As at the O position (As_O) in monoclinic Ga2O3 (on the O site with 3 Ga neighbours at a mean 1.87 Å, net spin 1 μB at charge +2 and 0 μB at charge +1, in a metastable form at charge +2) was studied in HSE06 + one-dimensional multiphonon theory (remark: one charge is never the lowest (negative U); the carrier changes its orbital on the way; the host also self-traps holes; from an extrapolated curve; the repulsion is overstated; such values missed their lab check badly, and real capture can be far faster), where its direct multiphonon hole capture cross-section at 300 K, charge state +1 equals 1.1e-19 cm², its direct multiphonon hole capture cross-section at 150 K, charge state +1 equals 3.8e-21 cm², its direct multiphonon hole capture cross-section at 450 K, charge state +1 equals 5.3e-19 cm², its direct multiphonon rate coefficient for hole capture at T = 300 K into the defect with initial charge q = +1 equals 6.9e-13 cm³/s and its local Arrhenius activation energy of the cross-section for capturing a hole at charge +1, near 300 K equals 0.11 eV.
A single vacancy neighboring Li at an interstitial site (V_Si–Li_i) in Si (net spin 2 μB at charge +1 and 3 μB at charge 0) was studied in HISS + one-dimensional multiphonon theory with HSE06 coupling (remark: the spin is unsure; such values missed their lab check badly, and real capture can be far faster), where its direct multiphonon hole capture cross-section at 300 K, charge state 0 equals 1.9e-15 cm².
Li at the Zr position (Li_Zr) in monoclinic ZrO2 (net spin 1 μB at charge -2 and 0 μB at charge -3) was studied in DD-r²SCAN + one-dimensional multiphonon theory with HSE06 coupling (remark: one charge is never the lowest (negative U); the host also self-traps holes; from an extrapolated curve; near or past the s-wave limit, so it only shows fast capture; such values missed their lab check badly, and real capture can be far faster), where its direct multiphonon hole capture cross-section at 300 K, charge state -3 equals 1.5e-12 cm².
Within r²SCAN + one-dimensional multiphonon theory with HSE06 coupling, Ga on the N site (Ga_N) in gallium nitride (GaN) (net spin 1 μB at charge -1 and 0 μB at charge -2) (remark: the carrier changes its orbital on the way; one charge would lose its carrier to a band; other routes probably dominate; such values missed their lab check badly, and real capture can be far faster) is found to have a direct multiphonon electron capture cross-section at 300 K, charge state -1 of 3.3e-23 cm².
Within HSE06 + one-dimensional multiphonon theory, Re on Si's site in beta-Si3N4 (P63/m) (net spin 2 μB at charge +1 and 1 μB at charge 0) (remark: other routes probably dominate; such values missed their lab check badly, and real capture can be far faster) is found to have a direct multiphonon hole capture cross-section at 300 K, charge state 0 of 7.6e-22 cm², a direct multiphonon hole capture cross-section at 150 K, charge state 0 of 3.8e-22 cm², a direct multiphonon hole capture cross-section at 450 K, charge state 0 of 2.1e-21 cm², a direct multiphonon rate coefficient for hole capture at T = 300 K into the defect with initial charge q = 0 of 8.8e-15 cm³/s and a local Arrhenius activation energy of the cross-section for capturing a hole at charge 0, near 300 K of 0.05 eV.
Pd at the Al position (Pd_Al) in α-Al2O3 (R-3c) (net spin 0 μB at charge +1 and 1 μB at charge 0) was studied in HISS + one-dimensional multiphonon theory with HSE06 coupling (remark: the carrier changes its orbital on the way; such values missed their lab check badly, and real capture can be far faster), where its direct multiphonon hole capture cross-section at 300 K, charge state 0 equals 2.7e-22 cm².
Within HISS + one-dimensional multiphonon theory with HSE06 coupling, a vacancy of O in Si2N2O (Cmc21) (net spin 0 μB at charge +2 and 1 μB at charge +1) (remark: one charge is never the lowest (negative U); from an extrapolated curve; other routes probably dominate; such values missed their lab check badly, and real capture can be far faster) is found to have a direct multiphonon electron capture cross-section at 300 K, charge state +2 of 4.5e-21 cm².
Within DD-r²SCAN + one-dimensional multiphonon theory with HSE06 coupling, P at the Si position neighboring H at an interstitial site (P_Si–H_i) in 4H-SiC (on the hexagonal site of Si, net spin 1 μB at charge +1 and 0 μB at charge 0, in a metastable form at charge +1) (remark: one charge is never the lowest (negative U); such values missed their lab check badly, and real capture can be far faster) is found to have a direct multiphonon hole capture cross-section at 300 K, charge state 0 of 9.3e-16 cm².
Within HISS + one-dimensional multiphonon theory with HSE06 coupling, Fe at an interstitial site (Fe_i) in zinc blende Si0.5Ge0.5 (an ordered alloy, net spin 3 μB at charge +1 and 2 μB at charge 0) (remark: other routes probably dominate; such values missed their lab check badly, and real capture can be far faster) is found to have a direct multiphonon electron capture cross-section at 300 K, charge state +1 of 1.1e-14 cm².
Within HISS + one-dimensional multiphonon theory with HSE06 coupling, interstitial Au in monoclinic HfO2 (P21/c) (net spin 1 μB at charge 0 and 0 μB at charge -1) (remark: one charge is never the lowest (negative U); one vibration describes it poorly; depends on where the coupling is taken; such values missed their lab check badly, and real capture can be far faster) is found to have a direct multiphonon electron capture cross-section at 300 K, charge state 0 of 1.2e-17 cm².
P at the O position (P_O) in indium gallium zinc oxide (InGaZnO4) (P2/m) (with its cations ordered, on the O site with 2 Ga + 2 Zn neighbours at a mean 2.03 Å, net spin 1 μB at charge +2 and 0 μB at charge +1) was studied in DD-r²SCAN + one-dimensional multiphonon theory with HSE06 coupling (remark: one charge is never the lowest (negative U); other routes probably dominate; such values missed their lab check badly, and real capture can be far faster), where its direct multiphonon electron capture cross-section at 300 K, charge state +2 equals 1.8e-18 cm².
Within DD-r²SCAN + one-dimensional multiphonon theory with HSE06 coupling, a N vacancy (V_N) in aluminum nitride (AlN) (net spin 0 μB at charge -1 and 1 μB at charge -2) (remark: the spin is unsure; a lower electronic state was found; the carrier changes its orbital on the way; a real capture probably passes through an excited state; from an extrapolated curve; depends on where the coupling is taken; such values missed their lab check badly, and real capture can be far faster) is found to have a direct multiphonon electron capture cross-section at 300 K, charge state -1 of 1.9e-19 cm².
Au at the Ga position (Au_Ga) in gallium phosphide (GaP) (net spin 2 μB at charge 0 and 1 μB at charge -1) was studied in HSE06 + one-dimensional multiphonon theory (remark: the spin is unsure; from an extrapolated curve; other routes probably dominate; such values missed their lab check badly, and real capture can be far faster), where its direct multiphonon hole capture cross-section at 300 K, charge state -1 equals 4.6e-17 cm², its direct multiphonon hole capture cross-section at 150 K, charge state -1 equals 2.9e-18 cm², its direct multiphonon hole capture cross-section at 450 K, charge state -1 equals 2.9e-16 cm², its direct multiphonon rate coefficient for hole capture at T = 300 K into the defect with initial charge q = -1 equals 6.6e-10 cm³/s and its local Arrhenius activation energy of the cross-section for capturing a hole at charge -1, near 300 K equals 0.12 eV.
Cu at the Hf position (Cu_Hf) in ordered Hf0.5Zr0.5O2 (Pc) (net spin 2 μB at charge -1 and 1 μB at charge -2) was studied in r²SCAN + one-dimensional multiphonon theory with HSE06 coupling (remark: the host also self-traps holes; from an extrapolated curve; near or past the s-wave limit, so it only shows fast capture; such values missed their lab check badly, and real capture can be far faster), where its direct multiphonon hole capture cross-section at 300 K, charge state -2 equals 4.5e-14 cm².
Within DD-r²SCAN + one-dimensional multiphonon theory with HSE06 coupling, a Hf vacancy (V_Hf) in HfSiO4 (I41/amd) (net spin 1 μB at charge -3 and 0 μB at charge -4) (remark: one charge is never the lowest (negative U); the carrier changes its orbital on the way; from an extrapolated curve; other routes probably dominate; near or past the s-wave limit, so it only shows fast capture; such values missed their lab check badly, and real capture can be far faster) is found to have a direct multiphonon hole capture cross-section at 300 K, charge state -4 of 1.7e-15 cm².
C at the O position (C_O) in low quartz (SiO2) (net spin 1 μB at charge -1 and 0 μB at charge -2) was studied in HSE06 + one-dimensional multiphonon theory (remark: one vibration describes it poorly; other routes probably dominate; the repulsion is overstated; such values missed their lab check badly, and real capture can be far faster), where its direct multiphonon electron capture cross-section at 300 K, charge state -1 equals 1.3e-21 cm², its direct multiphonon electron capture cross-section at 150 K, charge state -1 equals 6e-23 cm², its direct multiphonon electron capture cross-section at 450 K, charge state -1 equals 4.9e-21 cm², its C_n (300 K, direct multiphonon capture, defect charge q = -1 before capture) equals 2.1e-14 cm³/s and its local Arrhenius activation energy of the electron-capture cross-section σ_n at about 300 K, trap charge -1 before capture equals 0.10 eV.
P on Ga's site in zinc-blende GaAs (F-43m) (net spin 1 μB at charge +1 and 0 μB at charge 0, in a metastable form at charge 0) was studied in DD-r²SCAN + one-dimensional multiphonon theory with HSE06 coupling (remark: the same atoms are lower as another defect; other routes probably dominate; such values missed their lab check badly, and real capture can be far faster), where its direct multiphonon electron capture cross-section at 300 K, charge state +1 equals 3.7e-15 cm².
Se on a lattice site (Se_Ge) in Ge (net spin 0 μB at charge +2 and 1 μB at charge +1) was studied in DD-r²SCAN + one-dimensional multiphonon theory with HSE06 coupling (remark: other routes probably dominate; such values missed their lab check badly, and real capture can be far faster), where its direct multiphonon hole capture cross-section at 300 K, charge state +1 equals 4.6e-23 cm².